Computed values

| formula | space group | case | theory | remark | result | observed |
|---|---|---|---|---|---|---|
| PtPdCu2 | C2/m | (010) facet, 4.1 Å film | DFT (PBE) | - | average distance from each atom to its closest neighbor 2.580 Å; slab thickness d between the centres of the outermost atoms 2.701 Å; minimum interatomic distance 2.491 Å | - |
| EuGaAl2As | P3m1 | (11-20) facet, 6.3 Å film | DFT (PBEsol) | - | E_vac − EF 3.89 eV | - |
| Y3InN4 | R-3m | - | hybrid DFT (HSE06) | - | computed width of the largest electronic gap close to EF 1.894 eV; computed gap between the highest occupied and lowest unoccupied levels 1.894 eV | - |
| Al | I4/mmm | - | DFT (PBE) | - | average DOS within approximately ±0.4 eV of the Fermi level 0.394 states/eV per atom | - |
| RuNiAl2 | P4/mmm | - | DFT (r2SCAN) | without LO-TO splitting | top zone-centre optical mode 391 cm⁻¹ | - |
| α-GaF3 | - | - | HSE06@PBE | - | computed direct gap Eg,dir 7.062 eV | band gap 9.8 eV |
| PbS | - | (001) slab, about 12 Å thick, with Hg for the outermost Pb | r2SCAN+rVV10 | - | E_vac − EF 5.60 eV | - |
| ordered Sr0.5Ca0.5Mg2 | P6_3mc | - | DFT (PBEsol) | - | E_f -0.11 eV atom⁻¹ | - |
| PtNiGe2 | Pmn21 | - | PET-OMat-S (machine-learned potential) | - | volume 15.5 A^3/atom | - |
| VMoN2 | P-6m2 | Sb substituting for Mo, 1 in 8 | r2SCAN+SOC | doubtful: it includes the strain energy of another functional's geometry | substitution energy 5.79 eV | - |
| BaPd2As2 | P2/m | neutral Ba vacancy defect, 30-atom cell | optB88-vdW | - | average DOS within approximately ±0.4 eV of the Fermi level 0.505 states/eV per atom | - |
| fluorite-type NiSi2 | - | (111) facet, 9.3 Å film | DFT-LDA | doubtful: it includes the strain energy of another functional's geometry | surface energy σ 1.33 J m-2 | - |
| B2 CoAl | - | (110) facet, 8.0 Å film | DFT (r2SCAN) | - | average DOS within approximately ±0.2 eV of the Fermi level 0.604 states/eV per atom | - |
| GeC7 | P-43m | Si substituting for Ge, 1 in 8 | r2SCAN+rVV10 | - | computed width of the largest electronic gap close to EF 2.620 eV; computed gap between the highest occupied and lowest unoccupied levels 2.620 eV | - |
| YSc2N3 | Cmcm | O substituting for N (next to 5 Sc and 1 Y), 1 in 12 | SevenNet-l3i5 (machine-learned potential) | - | substitution energy -3.12 eV | - |
| Mg5Zn2Se7 | Immm | - | MS2 | doubtful: it includes the strain energy of another functional's geometry | E_f -1.06 eV atom⁻¹ | - |
| ordered In0.75Ga0.25Sb | P-43m | - | PET-MAD-S 1.6 (machine-learned potential) | - | volume 33.4 A^3/atom | - |
| RhCo3 | P-6m2 | - | PET-OMat-S (machine-learned potential) | - | volume 11.8 A^3/atom | - |
| vacancy-ordered double perovskite Rb2SnBr6 | Fm-3m | - | DFT-LDA | - | computed band-gap energy 0.51 eV | - |
| PbCdSeTe | R3m | - | DFT (PBEsol) | - | volume 27.4 A^3/atom | - |
| MoSeTe | Pm | - | rSCAN | - | computed direct gap Eg,dir 1.183 eV | - |
| BaSrHf2O6 | Cmmm | - | DFT-LDA | - | computed band-gap energy 3.50 eV | - |
| HfTi2WSi8 | Pm | - | DFT (PBEsol) | - | average DOS within approximately ±0.4 eV of the Fermi level 0.398 states/eV per atom | - |
| α-Sr2CrO4 | I4/mmm | (001) surface, 12.7 Å film | DFT (r2SCAN) | - | E_vac − EF 3.16 eV | - |
| ordered AlP0.2As0.8 | I-4 | (100) facet, 17.8 Å film | DFT (PBE) | - | ionization energy 4.80 eV | - |
| NbWSSe3 | P3m1 | - | PBE+D3(BJ) | - | C44 14.99 GPa; VRH Poisson's ratio 0.239 | - |
| NiAl | P6/mmm | (10-11) facet, 4.8 Å film | EAM (force field) | - | surface energy σ 1.79 J m-2 | - |
| TaSSe | P6_3mc | ultrathin sheet, 4 layers | vdW-DF-C09 | - | computed band-gap energy 0.00 eV | bulk TaSSe (phase not stated): band gap 0 eV (a metal, no gap) |
| ordered In0.5Al0.5N | - | (010) slab, about 12 Å thick (on the ordered crystal's own axes), with Sc for the outermost In | DFT (PBE) | - | EA 2.32 eV | - |
| orthorhombic perovskite SrZrO3 | Pnma | (001) facet, 11.7 Å film | DFT (PBE) | - | ionization energy 5.72 eV | - |
| TiSi2 | - | (001) film, about 8 Å thick, with Nb for the outermost Ti | DFT (PBEsol) | - | E_vac − EF 4.07 eV | - |
| Ga2AlAs2Sb | Cm | (010) surface, 6.3 Å film | DFT (PBE) | - | computed band-gap energy 0.24 eV | - |